- AlF₃ (aluminium trifluoride), F recoil, α-AlF₃, CN 2 (Al), 176-atom box at 0 K, [0.7 0.3 -1 0.95] recoil 28° from the nearest neighbour bond, impact parameter 0.8 Å on the F atom 5.0 Å away along the path, one trajectory, PKA energy 42.8 eV: r2SCAN molecular dynamics time to peak potential energy 67.2 fs, PKA displacement at the potential energy maximum 3.55 Å, Al–Al distance of closest approach in the simulation cell 2.81 Å, minimum Al–F pair separation r_min attained in the simulation box 1.15 Å, F–F distance of closest approach in the simulation cell 1.32 Å
- Al₂AsSb [P-4m2], S substitutional on Sb (S_Sb), ordered alloy: r2SCAN+rVV10 Q_Bader(S), q = +1 -1.66 e
- As-doped diamond (Fd-3m) with [As] = 2.8×10²¹ cm⁻³ (1.56 at.% on C sites), neutral dopants arranged periodically, fixed undoped r2SCAN cell, without spin-orbit interaction: LAK on r2SCAN geometries (remark: the same calculation in HSE06 missed its lab check) m*_e,opt 0.452 m₀, ħω_p 2.91 eV
- Si vacancy near the Si₄O₅N₂/Si(001) interface, 3.4 Å into the Si from interface 1, Si coordination 4: hybrid DFT (HSE06) (remark: one site in one model; the defect moves or rebonds away from this site) net spin magnetic moment in charge state -3 1 μ_B, shortest distance between Si atoms on opposite sides of the vacancy, charge state -3 2.39 Å, Hirshfeld spin population of the most spin-polarized atom, Si, charge state -3 0.17 μ_B
- C₂H₂* → CHC* + H* on Ir(100): rev-vdW-DF2 (remark: not checked against measurements) reaction energy relative to isolated adsorbed species, without coadsorbate interactions 0.21 eV
- m-zirconium(IV) oxide, complex formed by the H interstitial and a Ca substitutional on Zr (Hᵢ–Ca_Zr), charge 0, spin 1/2, about C1 symmetry, nucleus: Zr with 7 O at 2.09 to 2.17 Å, 2.09 Å from the atom with the most spin: hybrid DFT (HSE06) (remark: this charge is never the stable one; the isotropic part is numerically unsure by about 3 MHz; the isotropic part lacks core polarization) smallest-magnitude principal value of the ⁹¹Zr hyperfine tensor 11.5 MHz, ⁹¹Zr principal hyperfine coupling constant of intermediate magnitude 13.3 MHz, ⁹¹Zr hyperfine interaction tensor eigenvalue of greatest magnitude 14.1 MHz
- amorphous Ga₂O₃, O atom (bonded to 3 Ga; 3.22 Å from the defect) at an O vacancy (charge +2; the missing O was bonded to 4 Ga; nearest metals Ga at 2.1 Å, Ga at 2.2 Å, Ga at 2.3 Å, Ga at 2.5 Å and Ga at 3.4 Å): HSE06 on r2SCAN geometries (remark: such values missed their lab check; a learned potential made the glass) ¹⁷O quadrupole coupling C_Q (eQV_zz/h) 5.83 MHz
- gas-phase reaction Zn(C₂H₅)₂ + H₂O₂ → Zn(C₂H₅)(OOH) + C₂H₆: ωB97M-V//ωB97X-D3(BJ) (remark: this method missed its lab check on activation energies) Δ‡H at 298 K (singlet PES, referenced to separated reactants) 52.6 kJ mol⁻¹
- atomic H adsorbed on Ru(0001) precovered with 1.9 (MeCp) per nm², 1.59 nm² cell: RPBE//rev-vdW-DF2 (remark: the same calculation in rev-vdW-DF2 missed its lab check on clean surfaces) formation energy referenced to gas-phase H₂ -0.46 eV
- 4H-SiC [P63mc], Al on Si's site next to F on C's site, 4H polytype, charge +1, spin 1/2, on the hexagonal site of Si and the quasi-cubic site of C, about Cs symmetry, nucleus: F with 1 Si at 1.77 Å and 1 Al at 1.95 Å, part of the defect, 2.48 Å from the atom with the most spin: DD-PBE0 on HSE06 geometries (remark: this charge is never the stable one) isotropic ¹⁹F hyperfine coupling constant 1659 MHz, ¹⁹F axial hyperfine parameter (A∥ − a_iso)/2 64.3 MHz, spin density integrated over the atom's Voronoi cell 0.120 electrons
- pristine monoclinic HfO₂(001), C atom (bonded to 3 H and Al; C-Al 1.95 Å) of intact adsorbed AlMe3, adsorbate coverage of 0.95 per nm²: HSE06 ΔSCF on r2SCAN+rVV10 geometries (remark: not checked against measurements; the surface is metastable, as it has a lower form; at best metastable, as a reacted form is lower) shift in C 1s binding energy from that of C bonded to 3 H and Al in gaseous trimethylaluminum (TMA) -0.98 eV
- adsorbed Al(CH₃)₂Cl on Al-terminated RuAl(100) carrying 13.0 pre-adsorbed F per nm², periodic surface cell of 1.07 square nanometres: rev-vdW-DF2 (remark: the surface itself rearranges; the layer rearranges into a higher form than its reference, and a lower one may exist; an adsorbed state may be short-lived) minimum bond length from adsorbed-species chlorine to surface aluminum 2.32 Å, Al–C bond length in the adsorbate 1.94 Å, Al–Cl bond length in the adsorbate 2.39 Å
- reaction (CH₃)₂NNH₂* → CH₃N(CH₂)NH₂* + H* on Mo(110) with 1.1 toluene per nm² preadsorbed, periodic surface cell of 1.75 square nanometres: harmonic transition-state theory on rev-vdW-DF2 (remark: this method missed its lab check on clean surfaces' barriers; any barrier to entering the layer is left out; may be too fast, as any rise to the separated fragments isn't counted) log10(reaction probability per collision from the gas) at 300 °C, site blocking by the layer ignored 0.0
- amorphous As2Se3, reaction As-Se + NH3 → As-NH2 + H-Se of one molecule with one As-Se bond, at one 2.5 Å bond picked as typical, with the attacked As bonded to 3 Se, and the leaving Se to 2 As at an angle of 88° to the bond: r2SCAN on r2SCAN+rVV10 geometries (remark: not checked against measurements; a learned potential made the glass) energy of the pre-reaction complex relative to the gas-phase molecule and the bare glass 0.27 eV
- wurtzite GaN [P63mc], Ca on Ga's site next to P on N's site, net spin 0 μB at charge +3 and 1 μB at charge +2, in a metastable form at charge +3: HISS + one-dimensional multiphonon theory with HSE06 coupling (remark: it has rearranged away from the named sites; one charge is never the lowest (negative U); the same atoms are lower as another defect; the repulsion is overstated; such values missed their lab check badly, and real capture can be far faster) direct NMP hole capture cross section, 300 K, charge state +2 1.4e-19 cm²
- H₃O⁺-mediated acid hydrolysis of Si(OH)₃-F at the silicon–fluorine bond in aqueous media, extra explicit waters: 4, etchant: 1 M, mechanism: associative: ωB97M-V/SMD//B3LYP-D4 (remark: this method missed its lab check; probably too high, as the hydronium must stay beside the bond) Gibbs energy change ΔG for forming the prereaction complex from the separated reactants at 25 °C 19.6 kJ mol⁻¹, first transition-state free energy referenced to the reactants at infinite separation (silicon–oxygen bond formation, 25 °C) 46.8 kJ mol⁻¹, free energy ΔG of the reaction intermediate referenced to infinitely separated reactants (adduct, 25 °C) 41.5 kJ mol⁻¹, Gibbs free energy ΔG at 25 °C of the second transition state, involving cleavage of the Si–F bond and 3 hydrogen transfers, referenced to infinitely separated reactants 90.1 kJ mol⁻¹, free energy of the product complex with respect to the isolated reactants at 25 °C 52.6 kJ mol⁻¹
- MoN (molybdenum mononitride) [Pnma], carbon trapped by the molybdenum vacancy: RPBE on rescaled r2SCAN geometries (remark: not checked against measurements) common logarithm of the vacancy content per matrix atom that puts half of the C in C–vacancy complexes at 100 °C -7.7, common logarithm of the vacancy content per matrix atom that puts half of the C in C–vacancy complexes at 400 °C -4.2, common logarithm of the vacancy content per matrix atom that puts half of the C in C–vacancy complexes at 800 °C -2.5
- amorphous ternary oxide containing gallium and zinc in a mole ratio of 1 to 2, Zn atom (neighbours O at 1.83, 1.88 and 1.94 Å; nearest metal Zn at 2.87 Å), defect-free quenched configuration #4: DFT (r2SCAN) (remark: not checked against measurements; a learned potential made the glass) Zn 1s binding energy shift in the initial-state approximation, relative to the Zn mean in the pristine film 0.51 eV
- a-SiO₂ with 4.1 F atoms/nm², etch step (*O)SiF3 + H2O(g) → *OH + SiF3(OH)(g) (H2O breaking the last Si-O back bond; once the site has reacted with 2 HF), initial d(Si-F) = 1.56, 1.57, 1.57 Å and d(Si-O) = 1.60 Å at the reacting Si, 1.60 Å bond broken, cell area 1.45 nm²: r2SCAN+rVV10 (remark: one edge is a state of the slab's back; one patch of a glass that a learned potential made; one site of one small amorphous model; the surface is metastable, as it has a lower form) theoretical thin-slab bandgap (before the etch step, surface states included) 6.56 eV, theoretical thin-slab bandgap (transition state, surface states included) 6.51 eV, theoretical HOMO–LUMO gap of the thin slab after the step (including surface states, any gaseous product removed) 6.50 eV
- reaction AlH3(N(CH3)3)* → AlH3* + N(CH3)3* on Al-terminated Al3Ti(110) precovered with 3.6 CH3CH(CH3)O per nm², periodic surface cell of 1.4 square nanometres: optB88-vdW//rev-vdW-DF2 (remark: the same calculation in rev-vdW-DF2 missed its lab check on clean surfaces' barriers; the layer rearranges into a higher form than its reference, and a lower one may exist; the barrier may be far too high, as the top wasn't joined to the reactant; no saddle, as the path falls straight to the products) maximum energy along the proposed reaction path, relative to the adsorbed reactant 0.58 eV, barrier along the proposed path, relative to the gas-phase reactant -0.21 eV
- α-aluminum(III) oxide [R-3c], vanadium substitutional on Al, total magnetic moment 2 μB for q = 0 and 3 μB for q = -1: DD-r2SCAN (remark: such values missed their lab check) vertical emission energy for radiative capture of an electron by the defect in charge state 0 3.01 eV, vertical optical ionization energy, electron to the conduction band, initial charge state -1 5.47 eV, photon energy of vertical emission on hole capture at charge -1, if radiative 4.68 eV, vertical photoionisation energy for hole release from charge state 0 7.14 eV
- CH₃CHI/Pt(111) adsorption system: rev-vdW-DF2 minimum bond length from adsorbed-species carbon to surface platinum 2.00 Å, minimum bond length from adsorbed-species iodine to surface platinum 2.71 Å, maximum C-H bond length within the adsorbate 1.11 Å, C-C bond length of the adsorbed species 1.50 Å, C–I bond length in the adsorbate 2.36 Å
- MoOBr₃_ads → MoBr₃_ads + O_ads on silicon-terminated Mo₅Si₃(110): rev-vdW-DF2 (remark: this method puts whole depositions too far uphill) reaction energy relative to isolated adsorbed species, without coadsorbate interactions -1.25 eV
- gaseous AlH(OEt), name: ethoxohydridoaluminium: binary-encounter-Bethe (BEB) theory on Hartree-Fock orbitals with an ωB97M-V threshold (remark: this method missed its lab check) maximum total electron-impact ionization cross section 10.3 Å²
- O diffusion along the coincidence interface between Ru (0001) and the N-terminated (111) face of TiN, 16:13 coincidence cell, rotation angle 13.9°, TiN strained by 0.3% and 0.3%: DFT-PBEsol (remark: the same calculation in r2SCAN missed its lab check; an idealized interface) ΔE_sub of O relative to the most stable O state there 0.00 eV
- free-standing rock-salt (Fm-3m) AlN(110) slab with 10 cation layers, cell: 2×2, cell area: 46 Å², H₂O uptake: 5 per face per cell: r2SCAN+rVV10 (remark: not checked against measurements) effective coordination number in cation layer 1 from the surface, averaged over both faces 5.8, effective coordination number in cation layer 2 from the surface, averaged over both faces 5.9, effective coordination number in cation layer 3 from the surface, averaged over both faces 6.0, effective coordination number in cation layer 4 from the surface, averaged over both faces 6.0, effective coordination number in cation layer 5 from the surface, averaged over both faces 6.0
- the transition state of the gas-phase ligand exchange HfF4 + SnCl4 → HfClF3 + SnCl3F, singlet path, step 1 of 2: ωB97X-D3(BJ) Hf–F distance (bond broken in the reaction) 2.14 Å, MBO(Hf–F) for the bond broken during the reaction 0.40, Sn–Cl distance (bond broken in the reaction) 2.57 Å, MBO(Sn–Cl) for the bond broken during the reaction 0.56, Hf–Cl distance (bond formed in the reaction) 2.53 Å, Mayer bond order (MBO) of the Hf–Cl bond created during the reaction 0.58
- HfZrO₄ (hafnium zirconate) [Pc], Cr substitutional on Hf (Cr_Hf), polar orthorhombic phase, Hf and Zr in alternate (001) planes, charge +1, spin 1/2, about C1 symmetry, nucleus: O with 1 Cr at 1.61 Å, 1 Hf at 2.61 Å and 1 Zr at 2.70 Å, 1.61 Å from the atom with the most spin: DD-PBE0 on HSE06 geometries (remark: may be spin-contaminated) ¹⁷O isotropic hyperfine coupling constant 13.0 MHz, axial component of the ¹⁷O hyperfine tensor, (A∥ − A_iso)/2 -10.6 MHz, ¹⁷O nuclear quadrupole coupling e²Qq/h 1.16 MHz, spin density integrated over the atom's Voronoi cell -0.186 electrons
- Mo(110)/wz-Al₀.₆₇Sc₀.₃₃N(0001)/Mo(110) heterostructure under short-circuit conditions, 8 cation planes thick, ordered alloy with zigzag chains of the rarer cation, bcc Mo strained to fit the film, abrupt single-domain model, with 1/3 H added for each outermost cation at its top interface, polarized away from the top interface, planes counted from the interface that the polarization points away from: r2SCAN+rVV10 (remark: not checked against measurements) out-of-plane polar cation–anion displacement in cation layer 7 0.51 Å, out-of-plane polar cation–anion displacement in cation layer 8 0.54 Å
- freestanding (001) film of orthorhombic TiO₂ (brookite, space group Pbca) with a thickness of 6 cation layers, indexed with a = 9.2 Å, b = 5.4 Å, c = 5.1 Å, 1 × (O → 2 Cl) per 50 Å² surface cell on each side: r2SCAN on r2SCAN+rVV10 geometries (remark: not checked against measurements; these methods wrongly put other TiO2 phases below rutile) energy referenced to the bulk rutile-type (P42/mnm) phase and free HCl and H₂O molecules at 0 K 125.4 meV per cation, ΔE_bulk of the parent crystal vs. rutile (P42/mnm) -28.7 meV per cation
- Si vacancy near the Si₃N₄/Si(001) interface, 9.3 Å into the Si from interface 1, Si coordination 4: hybrid DFT (HSE06) (remark: one site in one model; the defect moves or rebonds away from this site; the carrier is trapped on other atoms nearby; this method missed its lab check; includes rebonding) unrelaxed charge transition level (-1 → -2, initial-state geometry) with respect to the valence band top of Si 1.28 eV, reorganisation energy released in charge state -2 after vertical charge transition from -1 0.27 eV, unrelaxed charge transition level (-2 → -1, initial-state geometry) with respect to the valence band top of Si 0.77 eV, reorganisation energy released in charge state -1 after vertical charge transition from -2 0.23 eV, ΔQ (-1/-2) 2.6 amu^½ Å
- Cu (copper) [Fm-3m], gold as a solute on the (111) face, surface: unreconstructed (557), step type: A, terrace width: 12.4 Å, step length per Au: 7.6 Å, site: step-attached adatom: DFT-PBEsol Δz above the unrelaxed step-edge atoms 0.00 Å, lateral offset from the unrelaxed step edge toward the lower terrace 2.15 Å, d_min(Au-Cu) 2.54 Å